Relaxed structures from a DFT study of In on Ge's site at the 30° Shockley partial in Ge (Fd-3m)

They can include metastable forms and reference structures, such as a clean host or a free molecule. Learned potentials proposed many of the starting structures, and made any amorphous part.

The defect in the dipole's cell (Ge575In, charge -1), relaxed in r2SCAN:
576
Lattice="21.4749 -19.7064 0.976 20.3655 19.7064 -0.8394 0 0 16.0607" pbc="T T T"
Ge 12.514 9.416 -0.336
Ge 28.771 10.254 -0.281
Ge 17.225 6.144 -0.162
Ge 26.493 6.965 -0.191
Ge 26.471 9.414 -0.199
Ge 14.853 10.235 -0.213
Ge 14.879 12.706 -0.188
Ge 21.943 2.859 -0.055
Ge 17.28 3.685 -0.094
Ge 24.246 3.685 -0.083
Ge 24.188 6.139 -0.137
Ge 19.547 6.958 -0.134
Ge 19.525 9.417 -0.148
Ge 21.845 10.234 -0.145
Ge 21.853 12.693 -0.113
Ge 17.219 13.519 -0.121
Ge 24.168 13.514 -0.142
Ge 24.207 15.971 -0.074
Ge 17.285 15.982 -0.041
Ge 19.624 16.806 -0.018
Ge 19.747 -0.417 0.085
Ge 15.201 0.402 0.072
Ge 22.046 0.403 0.061
Ge 12.935 -0.431 0.153
Ge 12.97 -2.901 0.286
Ge 26.898 -2.867 0.26
Ge 29.338 -6.981 0.424
In 31.692 -3.565 0.406
Ge 10.748 -6.302 0.46
Ge 31.67 -6.174 0.528
Ge 10.741 -3.896 0.459
Ge 8.41 -7.022 0.585
Ge 6.143 -2.896 0.703
Ge 34.145 -2.799 0.922
Ge 6.203 -0.41 0.879
Ge 3.946 0.427 0.978
Ge 41.293 -0.427 1.114
Ge 39.008 0.415 1.175
Ge 4.232 2.885 1.204
Ge 6.601 3.685 1.282
Ge 34.32 -0.371 1.374
Ge 6.647 6.152 1.368
Ge 34.563 3.765 1.497
Ge 34.584 6.204 1.54
Ge 8.997 6.937 1.581
Ge 32.259 2.983 1.719
Ge 13.714 6.132 1.748
Ge 29.958 7.01 1.67
Ge 29.943 9.449 1.695
Ge 11.357 10.248 1.657
Ge 9.6 -0.654 1.794
Ge 11.435 2.809 1.753
Ge 13.757 3.667 1.831
Ge 27.665 6.157 1.803
Ge 16.041 6.958 1.829
Ge 16.028 9.422 1.809
Ge 25.313 10.229 1.819
Ge 25.313 12.678 1.846
Ge 18.459 2.861 1.938
Ge 25.419 2.865 1.924
Ge 20.772 3.68 1.941
Ge 27.71 3.705 1.856
Ge 20.713 6.136 1.883
Ge 23.026 6.955 1.871
Ge 23.002 9.41 1.859
Ge 18.358 10.237 1.856
Ge 18.375 12.7 1.889
Ge 20.702 13.517 1.905
Ge 30.078 -0.388 2.039
Ge 25.555 0.408 2.014
Ge 20.758 15.976 1.981
Ge 23.079 16.806 1.959
Ge 16.288 -0.422 2.133
Ge 23.254 -0.418 2.058
Ge 11.749 0.382 2.133
Ge 18.587 0.407 2.09
Ge 18.763 -16.817 2.194
Ge 21.085 -15.987 2.173
Ge 21.138 -13.527 2.248
Ge 21.068 -3.69 2.206
Ge 16.421 -2.877 2.224
Ge 23.379 -2.873 2.21
Ge 16.525 -12.688 2.306
Ge 23.464 -12.709 2.263
Ge 16.526 -10.238 2.332
Ge 23.482 -10.246 2.296
Ge 18.837 -9.42 2.292
Ge 25.811 -9.431 2.341
Ge 18.815 -6.965 2.278
Ge 25.808 -6.965 2.321
Ge 14.173 -6.166 2.346
Ge 21.128 -6.146 2.267
Ge 14.129 -3.712 2.291
Ge 28.071 -3.667 2.34
Ge 28.137 -6.14 2.394
Ge 9.582 -3.011 2.433
Ge 32.252 0.621 2.351
Ge 30.494 -10.284 2.509
Ge 11.896 -9.46 2.456
Ge 11.882 -7.022 2.48
Ge 30.363 -2.799 2.453
Ge 32.842 -6.985 2.567
Ge 7.255 -6.217 2.612
Ge 7.278 -3.779 2.656
Ge 35.187 -6.165 2.784
Ge 7.578 0.374 2.803
Ge 35.287 -3.693 2.886
Ge 37.638 -2.9 2.975
Ge 2.831 -0.427 2.979
Ge 0.547 0.415 3.041
Ge 37.902 -0.436 3.185
Ge 35.657 0.427 3.293
Ge 7.801 2.821 3.271
Ge 35.706 2.903 3.458
Ge 10.177 6.077 3.625
Ge 33.429 7.012 3.567
Ge 10.173 3.581 3.687
Ge 31.098 3.883 3.688
Ge 31.093 6.29 3.69
Ge 12.516 6.925 3.733
Ge 12.521 9.404 3.687
Ge 28.789 10.237 3.733
Ge 26.505 6.97 3.82
Ge 26.477 9.42 3.815
Ge 14.853 10.239 3.806
Ge 14.871 12.713 3.83
Ge 14.951 2.851 3.884
Ge 28.859 2.911 3.873
Ge 17.273 3.678 3.923
Ge 24.254 3.683 3.929
Ge 17.218 6.138 3.854
Ge 24.199 6.139 3.876
Ge 19.541 6.956 3.881
Ge 19.524 9.415 3.866
Ge 21.845 10.235 3.87
Ge 21.86 12.694 3.9
Ge 17.215 13.516 3.903
Ge 24.178 13.516 3.871
Ge 24.228 15.974 3.936
Ge 28.898 0.449 4
Ge 21.951 2.861 3.958
Ge 17.293 15.977 3.997
Ge 19.623 16.806 4.013
Ge 19.795 -0.415 4.087
Ge 26.641 -0.413 4.077
Ge 15.075 0.399 4.12
Ge 22.094 0.406 4.062
Ge 22.219 -16.818 4.173
Ge 17.641 -15.972 4.229
Ge 24.559 -15.987 4.196
Ge 17.594 -3.697 4.231
Ge 19.895 -2.871 4.203
Ge 12.767 -0.457 4.232
Ge 17.675 -13.518 4.294
Ge 24.62 -13.526 4.274
Ge 19.989 -12.699 4.266
Ge 26.96 -12.714 4.34
Ge 19.995 -10.242 4.297
Ge 15.367 -9.422 4.35
Ge 22.314 -9.425 4.299
Ge 15.346 -6.972 4.341
Ge 22.295 -6.967 4.284
Ge 17.652 -6.151 4.287
Ge 24.616 -6.153 4.31
Ge 24.54 -3.694 4.254
Ge 12.971 -2.904 4.307
Ge 26.846 -2.866 4.289
Ge 13.068 -10.264 4.432
Ge 26.988 -10.243 4.364
Ge 29.339 -6.943 4.432
Ge 29.328 -9.429 4.486
Ge 10.7 -6.173 4.484
Ge 31.678 -6.087 4.525
Ge 10.684 -3.71 4.491
Ge 31.67 -3.584 4.478
Ge 8.407 -7.022 4.601
Ge 6.186 -2.926 4.709
Ge 6.4 -0.459 4.825
Ge 34.077 -2.856 4.871
Ge 4.099 0.407 4.942
Ge 32.313 0.633 4.917
Ge 41.234 -0.426 5.179
Ge 4.255 2.877 5.207
Ge 34.453 -0.421 5.257
Ge 38.95 0.415 5.252
Ge 6.617 3.679 5.277
Ge 6.659 6.15 5.372
Ge 34.583 3.782 5.482
Ge 32.289 2.985 5.595
Ge 34.59 6.216 5.551
Ge 9.004 6.94 5.59
Ge 29.952 7.018 5.737
Ge 29.943 9.454 5.737
Ge 11.349 10.272 5.655
Ge 11.405 2.789 5.784
Ge 13.705 6.115 5.771
Ge 27.656 6.169 5.831
Ge 16.035 6.948 5.846
Ge 16.028 9.415 5.823
Ge 25.312 10.227 5.833
Ge 30.262 -0.367 5.915
Ge 18.463 2.862 5.949
Ge 25.411 2.869 5.95
Ge 13.741 3.645 5.855
Ge 27.698 3.72 5.874
Ge 20.716 6.137 5.894
Ge 23.028 6.955 5.881
Ge 23.002 9.408 5.872
Ge 18.36 10.229 5.872
Ge 18.38 12.691 5.903
Ge 25.308 12.675 5.866
Ge 20.707 13.515 5.918
Ge 20.773 3.681 5.952
Ge 20.772 15.974 5.994
Ge 23.094 16.808 5.969
Ge 16.325 -0.425 6.096
Ge 23.223 -0.417 6.108
Ge 18.613 0.408 6.071
Ge 25.513 0.413 6.078
Ge 18.756 -16.816 6.22
Ge 21.08 -15.984 6.197
Ge 21.054 -3.691 6.23
Ge 16.424 -2.88 6.229
Ge 23.36 -2.873 6.236
Ge 21.135 -13.524 6.267
Ge 16.531 -12.682 6.316
Ge 23.461 -12.701 6.282
Ge 16.527 -10.234 6.347
Ge 23.483 -10.239 6.311
Ge 18.837 -9.418 6.309
Ge 18.811 -6.965 6.299
Ge 25.808 -6.957 6.335
Ge 21.123 -6.147 6.285
Ge 14.133 -3.715 6.311
Ge 28.101 -3.658 6.323
Ge 11.575 0.355 6.257
Ge 11.896 -9.463 6.443
Ge 25.815 -9.423 6.359
Ge 11.887 -7.027 6.442
Ge 14.178 -6.168 6.354
Ge 28.142 -6.131 6.41
Ge 30.441 -2.805 6.405
Ge 30.496 -10.279 6.523
Ge 32.835 -6.945 6.584
Ge 7.248 -6.223 6.633
Ge 9.551 -3 6.582
Ge 7.258 -3.787 6.704
Ge 35.181 -6.157 6.809
Ge 35.221 -3.684 6.905
Ge 2.902 -0.424 6.938
Ge 7.393 0.413 6.927
Ge 37.587 -2.888 6.977
Ge 0.617 0.417 7.013
Ge 37.743 -0.417 7.242
Ge 9.53 -0.648 7.258
Ge 7.765 2.846 7.305
Ge 35.439 0.446 7.361
Ge 35.654 2.914 7.475
Ge 10.168 6.084 7.643
Ge 33.431 7.014 7.582
Ge 10.155 3.59 7.707
Ge 31.155 3.7 7.686
Ge 31.138 6.163 7.695
Ge 12.508 6.937 7.742
Ge 12.514 9.423 7.693
Ge 28.771 10.255 7.749
Ge 26.488 6.975 7.839
Ge 26.469 9.421 7.832
Ge 14.854 10.237 7.817
Ge 14.877 12.708 7.843
Ge 29.075 0.447 7.94
Ge 14.969 2.844 7.895
Ge 28.865 2.896 7.869
Ge 17.281 3.684 7.936
Ge 24.241 3.688 7.947
Ge 17.227 6.143 7.869
Ge 24.186 6.142 7.893
Ge 19.548 6.957 7.896
Ge 19.528 9.415 7.883
Ge 21.848 10.233 7.886
Ge 21.855 12.691 7.917
Ge 17.219 13.517 7.909
Ge 24.17 13.513 7.889
Ge 21.939 2.861 7.975
Ge 17.279 15.979 7.99
Ge 24.216 15.97 7.956
Ge 19.622 16.807 8.012
Ge 19.742 -0.417 8.115
Ge 26.765 -0.41 8.055
Ge 15.202 0.398 8.102
Ge 22.039 0.406 8.09
Ge 22.237 -16.816 8.182
Ge 17.613 -15.983 8.248
Ge 24.574 -15.988 8.2
Ge 17.578 -3.695 8.249
Ge 19.876 -2.872 8.221
Ge 12.936 -0.432 8.183
Ge 17.661 -13.524 8.312
Ge 24.628 -13.527 8.283
Ge 19.98 -12.703 8.283
Ge 19.995 -10.244 8.312
Ge 22.315 -9.424 8.316
Ge 22.299 -6.965 8.299
Ge 17.639 -6.15 8.305
Ge 24.622 -6.148 8.326
Ge 24.563 -3.687 8.255
Ge 12.97 -2.902 8.316
Ge 26.888 -2.865 8.291
Ge 26.968 -12.721 8.35
Ge 13.049 -10.245 8.449
Ge 26.99 -10.248 8.378
Ge 15.36 -9.428 8.366
Ge 15.333 -6.978 8.36
Ge 29.328 -9.43 8.501
Ge 29.33 -6.944 8.453
Ge 10.748 -6.302 8.49
Ge 10.742 -3.896 8.489
Ge 31.664 -3.591 8.487
Ge 8.411 -7.021 8.615
Ge 31.668 -6.089 8.556
Ge 6.149 -2.896 8.733
Ge 34.038 -2.837 8.918
Ge 6.205 -0.41 8.909
Ge 3.95 0.429 9.009
Ge 41.293 -0.426 9.145
Ge 39.007 0.415 9.208
Ge 4.235 2.887 9.234
Ge 6.604 3.688 9.312
Ge 34.262 -0.387 9.384
Ge 6.649 6.155 9.399
Ge 34.561 3.768 9.527
Ge 34.583 6.207 9.57
Ge 8.999 6.941 9.61
Ge 32.255 3 9.745
Ge 29.956 7.013 9.7
Ge 29.943 9.451 9.725
Ge 11.35 10.27 9.673
Ge 9.601 -0.655 9.825
Ge 11.436 2.807 9.783
Ge 13.717 6.125 9.771
Ge 27.661 6.165 9.829
Ge 16.03 9.423 9.839
Ge 13.759 3.662 9.858
Ge 27.703 3.715 9.878
Ge 20.713 6.137 9.915
Ge 16.042 6.958 9.858
Ge 23.026 6.956 9.903
Ge 23.003 9.41 9.891
Ge 18.36 10.236 9.885
Ge 25.313 10.231 9.852
Ge 18.375 12.697 9.919
Ge 25.314 12.679 9.877
Ge 20.703 13.517 9.934
Ge 30.087 -0.391 10.038
Ge 25.545 0.411 10.039
Ge 18.459 2.861 9.969
Ge 25.414 2.868 9.952
Ge 20.771 3.68 9.973
Ge 20.765 15.976 10.005
Ge 23.084 16.806 9.985
Ge 23.247 -0.416 10.084
Ge 18.586 0.407 10.122
Ge 18.763 -16.817 10.225
Ge 21.086 -15.986 10.204
Ge 21.058 -3.691 10.233
Ge 23.365 -2.872 10.233
Ge 16.288 -0.423 10.165
Ge 11.75 0.381 10.163
Ge 21.138 -13.527 10.278
Ge 16.524 -12.687 10.337
Ge 23.465 -12.708 10.294
Ge 23.482 -10.246 10.326
Ge 18.836 -9.42 10.322
Ge 18.813 -6.966 10.309
Ge 21.125 -6.147 10.297
Ge 14.127 -3.712 10.323
Ge 28.082 -3.676 10.344
Ge 16.419 -2.878 10.257
Ge 16.524 -10.237 10.362
Ge 25.812 -9.431 10.374
Ge 25.801 -6.966 10.352
Ge 14.173 -6.165 10.377
Ge 28.13 -6.143 10.434
Ge 30.408 -2.823 10.408
Ge 32.238 0.644 10.386
Ge 30.495 -10.278 10.541
Ge 11.895 -9.458 10.487
Ge 11.882 -7.02 10.511
Ge 9.584 -3.011 10.465
Ge 32.838 -6.946 10.61
Ge 7.256 -6.217 10.643
Ge 7.28 -3.779 10.688
Ge 35.19 -6.163 10.819
Ge 7.58 0.373 10.833
Ge 35.23 -3.694 10.918
Ge 37.606 -2.898 10.984
Ge 2.832 -0.427 11.008
Ge 0.548 0.416 11.07
Ge 37.889 -0.438 11.209
Ge 35.63 0.395 11.315
Ge 7.802 2.821 11.301
Ge 35.695 2.883 11.482
Ge 33.428 7.014 11.597
Ge 10.173 3.581 11.715
Ge 31.096 3.887 11.719
Ge 10.177 6.076 11.654
Ge 31.091 6.293 11.72
Ge 12.518 6.921 11.748
Ge 12.523 9.399 11.699
Ge 26.477 9.42 11.847
Ge 14.852 10.241 11.833
Ge 28.789 10.236 11.765
Ge 14.951 2.851 11.914
Ge 28.857 2.911 11.879
Ge 17.218 6.138 11.885
Ge 24.2 6.139 11.907
Ge 19.541 6.956 11.913
Ge 26.505 6.969 11.852
Ge 19.524 9.416 11.897
Ge 21.845 10.235 11.901
Ge 14.869 12.716 11.87
Ge 21.86 12.694 11.93
Ge 17.214 13.517 11.929
Ge 24.178 13.516 11.902
Ge 28.883 0.451 11.997
Ge 21.951 2.861 11.989
Ge 17.273 3.678 11.954
Ge 24.254 3.683 11.961
Ge 17.292 15.979 12.004
Ge 24.228 15.975 11.966
Ge 19.623 16.806 12.025
Ge 19.795 -0.415 12.118
Ge 26.63 -0.413 12.097
Ge 22.094 0.406 12.094
Ge 22.22 -16.818 12.202
Ge 24.56 -15.987 12.226
Ge 19.896 -2.871 12.234
Ge 15.075 0.399 12.152
Ge 17.632 -15.982 12.257
Ge 17.669 -13.524 12.324
Ge 24.62 -13.526 12.305
Ge 19.985 -12.703 12.296
Ge 19.993 -10.245 12.326
Ge 22.312 -9.427 12.33
Ge 22.294 -6.969 12.315
Ge 17.652 -6.15 12.318
Ge 24.615 -6.155 12.344
Ge 17.594 -3.697 12.263
Ge 24.539 -3.696 12.26
Ge 12.971 -2.904 12.34
Ge 26.843 -2.866 12.298
Ge 12.767 -0.457 12.263
Ge 26.96 -12.715 12.371
Ge 26.988 -10.244 12.397
Ge 15.367 -9.421 12.38
Ge 15.346 -6.972 12.372
Ge 13.068 -10.263 12.462
Ge 29.328 -9.431 12.52
Ge 29.336 -6.946 12.471
Ge 10.7 -6.173 12.516
Ge 10.684 -3.71 12.523
Ge 31.658 -3.587 12.482
Ge 8.407 -7.023 12.632
Ge 31.674 -6.089 12.581
Ge 6.187 -2.926 12.739
Ge 34.063 -2.864 12.932
Ge 6.4 -0.459 12.855
Ge 4.098 0.406 12.972
Ge 32.297 0.636 12.951
Ge 41.229 -0.428 13.202
Ge 4.254 2.875 13.237
Ge 34.435 -0.426 13.297
Ge 38.943 0.414 13.279
Ge 6.615 3.676 13.306
Ge 6.657 6.145 13.402
Ge 34.581 3.78 13.508
Ge 32.287 2.987 13.627
Ge 34.59 6.215 13.578
Ge 9.003 6.936 13.619
Ge 11.36 10.243 13.669
Ge 11.404 2.791 13.814
Ge 13.703 6.119 13.797
Ge 29.953 7.015 13.77
Ge 29.943 9.452 13.769
Ge 30.22 -0.345 13.905
Ge 13.739 3.648 13.883
Ge 27.705 3.705 13.899
Ge 20.716 6.137 13.926
Ge 27.66 6.158 13.858
Ge 16.034 6.95 13.875
Ge 23.028 6.954 13.913
Ge 16.025 9.416 13.852
Ge 23.001 9.409 13.903
Ge 18.357 10.232 13.901
Ge 25.312 10.226 13.865
Ge 18.379 12.695 13.932
Ge 25.307 12.675 13.897
Ge 20.706 13.516 13.946
Ge 18.464 2.862 13.98
Ge 25.414 2.866 13.978
Ge 20.775 3.681 13.985
Ge 20.765 15.976 14.018
Ge 23.089 16.808 13.995
Ge 16.326 -0.423 14.129
Ge 23.227 -0.419 14.136
Ge 18.615 0.408 14.103
Ge 25.517 0.411 14.11
Ge 18.754 -16.818 14.248
Ge 21.078 -15.985 14.226
Ge 21.133 -13.526 14.297
Ge 16.53 -12.683 14.346
Ge 23.459 -12.703 14.313
Ge 23.482 -10.241 14.341
Ge 18.838 -9.418 14.34
Ge 18.813 -6.964 14.329
Ge 21.125 -6.147 14.316
Ge 14.135 -3.715 14.343
Ge 21.065 -3.691 14.256
Ge 28.078 -3.651 14.32
Ge 16.426 -2.879 14.261
Ge 23.375 -2.874 14.26
Ge 30.368 -2.75 14.344
Ge 11.574 0.356 14.287
Ge 16.527 -10.234 14.377
Ge 25.812 -9.425 14.391
Ge 25.814 -6.957 14.367
Ge 14.179 -6.168 14.385
Ge 28.146 -6.129 14.449
Ge 11.896 -9.464 14.474
Ge 11.887 -7.028 14.474
Ge 30.496 -10.285 14.556
Ge 32.838 -6.992 14.626
Ge 9.549 -3 14.614
Ge 7.248 -6.224 14.664
Ge 7.255 -3.787 14.735
Ge 35.175 -6.152 14.847
Ge 35.261 -3.674 14.957
Ge 37.615 -2.89 14.988
Ge 2.899 -0.425 14.966
Ge 0.612 0.414 15.04
Ge 7.391 0.412 14.958
Ge 9.529 -0.648 15.289
Ge 37.744 -0.419 15.269
Ge 7.764 2.845 15.335
Ge 35.444 0.458 15.39
Ge 35.658 2.921 15.5
Ge 33.432 7.012 15.612
Ge 10.154 3.59 15.738
Ge 31.157 3.695 15.723
Ge 10.167 6.083 15.674
Ge 31.14 6.159 15.728
Ge 12.508 6.935 15.773
Ge 14.966 2.85 15.926
Ge 28.868 2.887 15.903
Ge 29.08 0.44 15.979
Ge 26.769 -0.413 16.087
Ge 22.232 -16.821 16.21
Ge 24.569 -15.995 16.23
Ge 17.616 -15.98 16.276
Ge 17.663 -13.522 16.342
Ge 24.621 -13.536 16.312
Ge 19.981 -12.702 16.313
Ge 19.996 -10.243 16.342
Ge 22.316 -9.424 16.346
Ge 22.303 -6.964 16.329
Ge 17.641 -6.15 16.335
Ge 17.586 -3.694 16.279
Ge 24.574 -3.686 16.286
Ge 19.887 -2.872 16.251
Ge 26.958 -12.736 16.38
Ge 26.979 -10.269 16.408
Ge 15.361 -9.429 16.396
Ge 15.335 -6.978 16.39
Ge 24.626 -6.147 16.357
Ge 13.051 -10.247 16.479
Ge 29.307 -9.454 16.532
